We ran r²SCAN+D4 on monoclinic PNHBr5 [No. 8] and found that its formation energy per atom is -0.21 eV per atom.

When K2AgF4 [Cmce] is calculated with r²SCAN, the formation energy per atom is -2.29 eV per atom.

When CrMo3N4 [Pm] is calculated with r²SCAN, the formation energy per atom is -0.53 eV per atom.

We ran r²SCAN on hexagonal NbOs2 [No. 194] and found that its formation energy per atom is 0.07 eV per atom.

When hexagonal silicon pyrophosphate [No. 176] is calculated with r²SCAN, the formation energy per atom is -2.50 eV per atom.

When hexagonal CaPt2B [No. 180] is calculated with r²SCAN, the formation energy per atom is -0.87 eV per atom.

We ran r²SCAN on cubic Ta3Mn2SiC [No. 227] and found that its formation energy per atom is -0.52 eV per atom.

When orthorhombic RbCrF3 [No. 63] is calculated with r²SCAN+U, the formation energy per atom is -2.75 eV per atom.

We ran r²SCAN+U+rVV10 on WNCl3 [P42nm] and found that its formation energy per atom is -0.64 eV per atom.

When monoclinic Pb2Cu(BO3)2 [No. 12] is calculated with r²SCAN+rVV10, the formation energy per atom is -1.84 eV per atom.

When monoclinic ZnFe2F8 [No. 12] is calculated with r²SCAN+U, the formation energy per atom is -2.55 eV per atom.

When orthorhombic CoFe5O8 [No. 17] is calculated with r²SCAN+U, the formation energy per atom is -1.63 eV per atom.

When ThPaN2 [R-3m] is calculated with r²SCAN, the formation energy per atom is -1.76 eV per atom.

We ran GGA-PBE on orthorhombic Li5Ge2 [No. 71] and found that its formation energy per atom is -0.26 eV per atom.

When YHfNbO6 [Pc] is calculated with r²SCAN, the formation energy per atom is -3.53 eV per atom.

When Ba2YAlSe5 [P21/m] is calculated with r²SCAN+rVV10, the formation energy per atom is -1.96 eV per atom.